{"compound": "MgMnIn4Se7S", "space_group": "Cm", "method": "HSE06", "total magnetic moment per atom [μB/atom]": 0.36}
{"compound": "Cu4Ni4Pd", "space_group": "No. 139", "system": "(100)-oriented surface, 7.6 Å thick film", "method": "PBEsol", "total magnetic moment per atom [μB/atom]": 0.23}
{"compound": "CoRuMnV", "space_group": "No. 216", "system": "(110)-oriented surface, 6.2 Å thick film", "method": "LDA", "remark": "doubtful", "total magnetic moment per atom [μB/atom]": 0.96}
{"compound": "MnLi2TeO6", "space_group": "No. 5", "system": "(100)-oriented surface, 4.7 Å thick film", "method": "r2SCAN", "total magnetic moment per atom [μB/atom]": 0.30}
{"compound": "SnRu2Mg2", "system": "(100) thin film, about 10 Å thick, orientation given in the ordered crystal's axes, with zinc in place of the outermost magnesium", "method": "HISS", "remark": "doubtful: the cells may be in different spin or electronic states, so their differences needn't come from the stated change", "total magnetic moment per atom [μB/atom]": 0.41}
{"compound": "NiCrP", "space_group": "No. 62", "system": "(010)-oriented surface, 7.0 Å thick film", "method": "r2SCAN", "remark": "not the ground state", "total magnetic moment per atom [μB/atom]": 1.01}
{"compound": "IrYb", "system": "(110) thin film, roughly 12 Å in thickness, outermost Ir sites occupied by Co", "method": "r²SCAN+SOC", "remark": "4f moments left out", "total magnetic moment per atom [μB/atom]": 0.41}
{"compound": "CeTiGe", "space_group": "P4/nmm", "method": "PBEsol", "total magnetic moment per atom [μB/atom]": 0.06}
{"compound": "FeMgF4", "space_group": "No. 15", "system": "(001)-oriented surface, 5.3 Å thick film", "method": "BEEF-vdW", "total magnetic moment per atom [μB/atom]": 0.67}
{"compound": "BaFeSi3", "space_group": "I4mm", "system": "(100) surface, 8.5 Å film", "method": "HISS", "total magnetic moment per atom [μB/atom]": 0.55}
{"compound": "IrCo3Mo12", "space_group": "No. 202", "method": "PBEsol", "total magnetic moment per atom [μB/atom]": 0.27}
{"compound": "Fe2La3N3P2", "space_group": "No. 139", "system": "(100)-oriented surface, 3.8 Å thick film", "method": "r2SCAN", "total magnetic moment per atom [μB/atom]": 0.47}